Simulation summary

crystal	case	functional	result
wurtzite AlN	magnesium substitutional on aluminum next to a lithium substitutional on aluminum, charge 0, spin 3/2, about Cs symmetry, nucleus: N with 2 Al at 1.86 Å, 1 Li at 1.97 Å and 1 Mg at 2.08 Å, with the most spin	DD-PBE0 on HSE06 geometries	¹⁴N isotropic hyperfine coupling constant 6.01 MHz; ¹⁴N dipolar HFCC A_dip (A∥ = A_iso + 2A_dip) 11.3 MHz; ¹⁴N NQCC 5.73 MHz; N↑ − N↓ in the atom's Voronoi cell 0.752 electrons
hexagonal BN	beryllium substitutional on boron next to a beryllium substitutional on boron, at the measured lattice, charge 0, spin 1, about C1 symmetry, nucleus: N with 2 B at 1.46 to 1.47 Å and 1 Be at 1.65 Å, 2.71 Å from the atom with the most spin	HSE06	¹⁴N isotropic hyperfine coupling constant 10.4 MHz; ¹⁴N dipolar HFCC A_dip (A∥ = A_iso + 2A_dip) 14.9 MHz; ¹⁴N NQCC 4.49 MHz; quadrupolar asymmetry parameter ηQ 0.44; N↑ − N↓ in the atom's Voronoi cell 0.594 electrons; s-orbital spin population in the atom's PAW sphere 0.015 electrons